Simulation summary

Formula	Space group	System	Method	Remark	Result
AlN (aluminum nitride)	-	Hᵢ–Li_Al complex, charge 0, Cs but nearly C3v symmetry, atom: the defect's Li, with 1 H, 4 N and 3 Al as neighbours	r2SCAN	-	highest local vibrational mode (LVM) frequency with only this atom allowed to move 587 cm^-1; Einstein-oscillator wavenumber ν̃_E for one atom vibrating along its second-stiffest axis in an otherwise rigid lattice 467 cm^-1; Einstein wavenumber along the softest principal axis (all other atoms fixed) 416 cm^-1
4H-silicon carbide	P6₃mc, #186	Va_C–B_Si complex, 4H polytype, charge -1, C1 symmetry, atom: the defect's B, with 3 C as neighbours	r2SCAN	-	highest local vibrational mode (LVM) frequency with only this atom allowed to move 755 cm^-1; Einstein-oscillator wavenumber ν̃_E for one atom vibrating along its second-stiffest axis in an otherwise rigid lattice 735 cm^-1; Einstein wavenumber along the softest principal axis (all other atoms fixed) 603 cm^-1
sapphire (aluminum oxide)	-	Zr_Al–C_O complex, charge -1, C1 symmetry, atom: the defect's C, with 3 Al and 1 Zr as neighbours	r2SCAN	-	highest local vibrational mode (LVM) frequency with only this atom allowed to move 980 cm^-1; Einstein-oscillator wavenumber ν̃_E for one atom vibrating along its second-stiffest axis in an otherwise rigid lattice 828 cm^-1; Einstein wavenumber along the softest principal axis (all other atoms fixed) 601 cm^-1
alpha-quartz silica	P3₂21, #154	S_O–Al_Si complex, charge 0, C1 symmetry, atom: the defect's Al, with 3 O and 1 S as neighbours	RPBE at r²SCAN's lattice	-	highest local vibrational mode (LVM) frequency with only this atom allowed to move 617 cm^-1
GaAs (gallium arsenide)	-	Va_As–N_As complex, charge -1, C1 symmetry, atom: the defect's N, with 4 Ga as neighbours	r2SCAN	-	highest local vibrational mode (LVM) frequency with only this atom allowed to move 458 cm^-1; Einstein-oscillator wavenumber ν̃_E for one atom vibrating along its second-stiffest axis in an otherwise rigid lattice 446 cm^-1; Einstein wavenumber along the softest principal axis (all other atoms fixed) 396 cm^-1
Si (silicon)	-	Bi_Si–B_Si complex, charge 0, C3v symmetry, atom: the defect's B, with 3 Si and 1 Bi as neighbours	r2SCAN	-	highest local vibrational mode (LVM) frequency with only this atom allowed to move 595 cm^-1; Einstein-oscillator wavenumber ν̃_E for one atom vibrating along its second-stiffest axis in an otherwise rigid lattice 594 cm^-1; Einstein wavenumber along the softest principal axis (all other atoms fixed) 469 cm^-1
monoclinic hafnia	P2₁/c, #14	S_O–In_Hf complex, charge +3, at a 4-fold site of O, C1 symmetry, atom: the defect's S, with 2 O, 1 In and 2 Hf as neighbours	r2SCAN	-	highest local vibrational mode (LVM) frequency with only this atom allowed to move 543 cm^-1; Einstein-oscillator wavenumber ν̃_E for one atom vibrating along its second-stiffest axis in an otherwise rigid lattice 500 cm^-1; Einstein wavenumber along the softest principal axis (all other atoms fixed) 327 cm^-1
monoclinic InGaZnO₄ (IGZO)	P2/m, #10	Oᵢ, Ga and Zn ordered in rows, charge -2, C1 symmetry, atom: the defect's O, with 1 Ga and 3 Zn as neighbours	RPBE at r²SCAN's lattice	the defect has a further local mode, which wasn't calculated; may depend on the cell's size and k-points	highest local vibrational mode (LVM) frequency with only this atom allowed to move 569 cm^-1